crystal, space group, system, method, result
trigonal ordered Mg0.25Zn0.75O, No. 156, -2% [0001] uniaxial strain, DFT-PBE, volume per atom 12.3 Å^3/atom
trigonal Mg2Cd4S3Se3, No. 156, at p = 6 GPa, GLLB-SC, harmonic average of the effective mass of holes over crystal directions 0.490 m_e
GeSi7, P-4m2, -, SevenNet-0 (machine-learned potential), volume per atom 20.8 Å^3/atom
B2 MgAg, Pm-3m, "+3% biaxial strain in the (001) plane, other dimensions held", DFT-PBE, lowest optical phonon frequency at Γ (imaginary shown as negative) 171.1 cm-1